Formula & Symmetry & System & Theory & Remark & Result \\
\hline
MgCd2HgTe4 & Cm & +1.2% uniaxial strain along [001] & PBEsol & - & hole effective mass (harmonic mean over directions) 0.161 mₑ; energy relative to the unstrained structure 0.535 meV atom⁻¹; σ (uniaxial, tension positive) 0.461 GPa \\
spinel Y2CdSe4 & - & - & LDA & - & hole effective mass (harmonic mean over directions) 0.303 mₑ \\
pyrochlore Hf2La2O7 & Fd-3m & - & PBE & doubtful & hole effective mass (harmonic mean over directions) 1.335 mₑ \\
WMo3S8 & P-6m2 & - & PBE+D3(BJ) & - & hole effective mass (harmonic mean over directions) 0.721 mₑ \\